HSE06 on r2SCAN geometries run on amorphous In-Ga-Zn oxide (In:Ga:Zn = 1:3:6), H atom (of a hydroxyl; nearest O at 0.965 and 2.64 Å; its O has Ga at 1.89 Å (which has 4 O), Zn at 2.06 Å (4 O)) at interstitial H (charge +1; as a hydroxyl; nearest metals Ga at 2.4 Å, Zn at 2.6 Å, Zn at 2.7 Å, Zn at 2.8 Å and Ga at 3.2 Å) (remark: such values missed their lab check, which had only other elements; a learned potential made the glass) finished: ²H NMR quadrupolar coupling parameter C_Q = 0.308 MHz, EFG tensor asymmetry = 0.07
PBE0-D3(BJ) run on gas-phase reaction CuCp + H2O → Cu(OH) + CpH (remark: not checked against measurements; the saddle lies below the separated products; the barrier from the reactants' complex may be much higher) finished: single-step enthalpy barrier at 298 K from separated reactants = -5.3 kJ/mol, ΔS^‡ of the elementary step at 298 K and 1 bar, vs. separated reactants = -139 J/(mol K)
transition-state theory on r2SCAN+rVV10 run on hydroxylated monoclinic ZrO2(-111), with 4.5 bridging OH per nm², reaction [C6H6N]* + Ru(tmm)(CO)3 → [C6H6N]Ru(tmm)(CO)2* + CO (Ru(tmm)(CO)3 = tricarbonyl(trimethylenemethane)ruthenium) at a full inhibitor layer of aniline (bound by aniline + OH* → C6H6N* + H2O; 2.3 per nm²), less one molecule per cell,, 1.33 nm² cell, gas at 10 Pa (remark: not checked against measurements; an unconfirmed saddle; with estimated vibrations) finished: base-10 logarithm of the Arrhenius A factor for reaction from the adsorbed precursor state in s⁻¹ at 250 °C = 13.1, log10 of the forward rate constant from the adsorbed state (s⁻¹) at 250 °C = -7.0
r²SCAN run on a-In-Zn-O (cation ratio In:Zn = 1:1), O atom (bonded to 1 In and 3 Zn; 3.14 Å from the defect) at interstitial H (charge -1; as H on metal; nearest metals Zn at 1.7 Å, Zn at 1.8 Å, In at 2.8 Å, Zn at 2.9 Å and Zn at 3.1 Å) (remark: not checked against measurements; a learned potential made the glass; usually not the lowest form at this charge; without the cell's charged background, about 0.2 eV higher per unit of positive charge; with the core hole its sign may differ) finished: initial-state O 1s core-level binding energy shift relative to the O average in the defect-free film = 0.01 eV, O 1s BE shift (initial state only, same atom, defective minus pristine) = -0.13 eV
PBEsol run on Cu (Fm-3m, #225), Se atom adsorption on the (111) surface, fcc-hollow Se, 3-fold coordinated by terrace Cu in the middle of a terrace 12.4 Å across, non-reconstructed (557) slab with close-packed A-type edges (square microfacets), 7.6 Å of step per adsorbate (remark: converged only to about 0.04 eV) finished: work-function shift Δφ with respect to the clean surface = 0.11 eV
scalar-relativistic ωB97M-V run on neutral Si atom interacting with a neutral Y atom in vacuum, lowest-energy state found, zero impact parameter, as a function of c.m. collision energy (remark: not checked against measurements) finished: classical turning point at 1 eV = 1.890 Å, classical turning point at 3 eV = 1.775 Å, classical turning point at 10 eV = 1.558 Å, classical turning point at 30 eV = 1.314 Å, classical turning point at 100 eV = 1.031 Å, classical turning point at 300 eV = 0.753 Å
RPBE run on silicon dangling bond back-bonded to three silicon atoms near the interface of Si2N2O with Si(001), 1.0 Å into the Si from interface 2, total charge 0, reaction: Si• + H2 → Si-H + H (remark: one path at one site in one model; the released atom ends up bonded, not free; an end point may not be fully relaxed; the path dips below its end; the same calculation in HSE06 missed its lab check) finished: ΔE_FS vs. DB⁰ + H2(g) = 0.83 eV
r2SCAN ΔSCF on r2SCAN+rVV10 geometries run on α-cristobalite SiO2(101) with 4.9 single silanols per nm², Ru atom (in HRu; bonded to H, and to 3 O of the surface) of the adsorbed product of the step O-Ru(C5H5)* + H2 → O-RuH* + CpH (earlier: RuCp2 binds at O-H and loses Cp as CpH), coverage 0.61 per nm² (remark: its lab check passed, but had no case like this; its calibration, in a metal, may not carry over; the product may have lower forms; about the mean of a spin-split line; less sure for a transition metal in a compound) finished: binding energy E_b of the ruthenium 3d5/2 level with respect to the vacuum level of the surface without adsorbates (calibrated to one measured line) = 286.43 eV
r²SCAN run on C54-TiSi2, yttrium atom occupying a titanium lattice site (remark: not checked against measurements) finished: algebraically smallest eigenvalue of P_ij, the elastic dipole tensor (positive if the crystal expands) = 12.4 eV, median of the three elastic dipole tensor eigenvalues (positive when the crystal tends to expand) = 14.9 eV, largest eigenvalue of the defect force-dipole tensor (positive when the defect expands the lattice) = 18.8 eV
TASK run on a C vacancy near the interface of SiO2 on the polar faces of 4H-SiC, 3.1 Å into the 4H-SiC from interface 2, the C face, (000-1), of 4H-SiC against SiO2, at a site bonded to 4 Si (remark: one site in one model; the carrier is trapped on other atoms nearby; the same calculation in HSE06 missed its lab check) finished: +1/0 trap level above the valence band edge of 4H-SiC = 0.70 eV, 0/-1 trap level above the valence band edge of 4H-SiC = 2.39 eV
r2SCAN+rVV10 run on antipolar orthorhombic (Pbca) Hf0.5Zr0.5O2 with Sc on 18.8% of the cation sites and compensating vacancies on 4.69% of the O sites, stress-free, one quasi-random Hf13Zr13Sc6O61 cell finished: CN_eff(Sc) = 6.2, mean bond distance of Sc to its bonded neighbours = 2.157 Å, CN_eff(Hf) = 6.6, mean bond distance of Hf to its bonded neighbours = 2.124 Å, CN_eff(Zr) = 6.6, mean bond distance of Zr to its bonded neighbours = 2.132 Å
r2SCAN+rVV10 run on Al/F co-substituted TiO2 (α-PbO2 type, 8 f.u., 2 Al replacing Ti and 2 F replacing O), most stable configuration found, fully relaxed cell, P1 symmetry (remark: not checked against measurements; the α-PbO2-type cell's phonons weren't tested) finished: average Al–ligand bond length = 1.888 Å, CN_eff(Al) = 6, average Ti–ligand bond length = 1.924 Å, CN_eff(Ti) = 5.3
LAK on r2SCAN geometries run on amorphous Ga2O3, O atom (bonded to 4 Ga; to 3 Ga without the defect; 3.76 Å from the defect) at interstitial H (charge -1; as a hydroxyl; nearest metals Ga at 2.2 Å, Ga at 2.7 Å, Ga at 3.0 Å, Ga at 3.2 Å and Ga at 3.3 Å) (remark: such values missed their lab check; a learned potential made the glass; metals trap two of the electrons, and in HSE06 such forms are almost never as stable as charge +1; includes a lasting rearrangement of the glass) finished: ¹⁷O quadrupolar coupling constant C_Q = -3.74 MHz
r²SCAN run on wurtzite-type Al0.75Sc0.25N containing Hf at 6.25% of cation sites and charge-balancing cation vacancies at 2.08% of cation sites, (0001) film, biaxial strain ε = 0%, one Al32Sc12Hf3N48 quasirandom cell, no domain walls (remark: not checked against measurements) finished: stiffness tensor element c11 = 305 GPa, stiffness tensor element c12 = 150 GPa, stiffness tensor element c13 = 125 GPa, stiffness tensor element c33 = 219 GPa, stiffness tensor element c44 = 107 GPa
HSE06 on r2SCAN+rVV10 geometries run on Mg-doped rocksalt ZnO with 33.3% of the cation sites substituted, zero stress, one Zn32Mg16O48 special quasirandom structure (SQS) (remark: not checked against measurements) finished: valence-band maximum relative to that of the wurtzite phase, aligned at the anions = 0.39 eV, LUMO level relative to the wurtzite phase's LUMO, aligned at the anions = 0.60 eV
RPBE run on non-defect Si-O bond near the interface of a-InGaZnO4 covered by a-SiO2, 0.4 Å into the amorphous InGaZnO4 from interface 1, total charge 0, reaction: Si-O + H2 → Si-H + H-O (remark: one path at one site in one model; not checked against measurements) finished: energy of the initial state with respect to the neutral site plus free H2 = 1.54 eV, E_TS − E(site⁰) − E(H2, gas) = 3.12 eV, energy of the reaction-path end point relative to the neutral site and H2 at infinite separation = 1.50 eV
HISS run on nitrogen substituting for oxygen in amorphous indium gallium zinc oxide (In:Ga:Zn = 1:3:2), oxygen position formerly bound to gallium (1.82 Å) and zinc (1.99, 2.00, 2.02 Å), electron chemical potential at the CBM, atomic references ½N2 and ½O2 (remark: a learned potential made the glass; not checked against measurements, and a related check on crystals missed; one site in one model) finished: charged-state formation energy (q = +1) = 6.84 eV, charged-state formation energy (q = -1) = 3.60 eV
ωB97M-V//r2SCAN+rVV10 run on Cl-covered Si(001)-2×1, reaction Ge2H6(g) + Cl* → GeH3* + GeH3Cl(g) (exchange with a surface group; the two bonds swap partners) at a surface Ge atom next to Si, 2.36 nm² surface cell (remark: not checked against measurements; a lower path may exist; includes a rearrangement after desorption) finished: overall energy barrier including desorption (largest rise from any state to a later one) = 2.13 eV
HSE06 ΔSCF on r2SCAN+rVV10 geometries run on clean α-Al2O3(0001) slab, C atom (bonded to 3 H and Si; one of 6 alike) of intact adsorbed SiMe3(NHSiMe3), at a coverage of 0.73/nm² (remark: not checked against measurements) finished: core-level C 1s binding-energy shift (relative to C bonded to 3 H and Si in gaseous SiMe3(NHSiMe3)) = -0.38 eV
transition-state theory on r2SCAN+rVV10 run on Ru (0001), bare, MoO2Cl2 adsorbed on a full inhibitor layer of ethanol (bound by EtOH → C2H5O* + ½ H2; 5.7 per nm²), less one molecule per cell,, 1.57 nm² supercell (remark: not checked against measurements; it binds more strongly between the inhibitors; the adsorbed precursor is ionized, so this holds only at about one per cell; with estimated vibrations) finished: Arrhenius activation energy for molecular desorption (400 °C) = 0.54 eV, log₁₀ of the Arrhenius prefactor for desorption of the intact molecule, in s⁻¹, at 400 °C = 16.4, log10(k_des/s⁻¹) for molecular desorption at 250 °C = 11.2, log10(k_des/s⁻¹) for molecular desorption at 400 °C = 12.4, log10(k_des/s⁻¹) for molecular desorption at 550 °C = 13.1
PBEsol run on layered hexagonal AlN doped with 16.7 cat% Gd, held flat, epitaxial constraint: wurtzite-phase (0001), biaxial strain +3%, single quasirandom configuration, Al40Gd8N48 (remark: not checked against measurements) finished: energy relative to the wurtzite film = 214.9 meV per formula unit
rev-vdW-DF2 with HSE06 band edges run on tetragonal PbTiO3, niobium atom occupying a titanium lattice site, chemical potentials referenced to the elemental phases (remark: not checked against measurements) finished: formation energy with the Fermi level at midgap = 0.80 eV, q minimizing the formation energy E_f(q) at E_F = E_g/2 above the VBM = 1 e
rev-vdW-DF2 run on reaction Ti(CH3)F3* + H* → TiF3* + CH4* on Al-terminated γ-TiAl(110) (remark: this method missed its lab check; a much lower path may exist) finished: activation barrier from reactants adsorbed at infinite separation = 1.38 eV
r2SCAN ΔSCF on r2SCAN+rVV10 geometries run on Si(100)-(2×1), with one OH and one H on each dimer, and every OH on the same side of the row, C atom (in C6H16HfN2; bonded to 3 H and N; one of 2 alike) of the adsorbed product of the step O-H* + O-Hf(NEtMe)3* → (O)2Hf(NEtMe)2* + HNEtMe (earlier: Hf(NEtMe)4 binds at O-H and loses NEtMe as HNEtMe), coverage 0.85 per nm² (remark: not checked against measurements; the product may have lower forms) finished: C 1s BE shift with respect to C attached to 3 H and one N in gas-phase tetrakis(ethylmethylamino)hafnium = -0.42 eV, C 1s core-level shift in the initial-state approximation, referenced to C bonded to 3 H and one N in the free Hf(NEtMe)4 molecule = 0.33 eV, screening part of the C 1s CLS (ref. C bonded to 3 H and N in TEMAH gas) = -0.75 eV